First-principles data

Y2Co3RuSi2Ge2 (Pm) (SL with (m, n) = (2, 2)) was studied in DFT (r2SCAN) (remark: doubtful), where its net magnetic moment μ equals 0.10 μB per atom. CsKCAs2 (C2/m) (SL with (m, n) = (2, 2)) was studied in AM05 (remark: doubtful), where its CBM effective mass equals 1.37 m₀.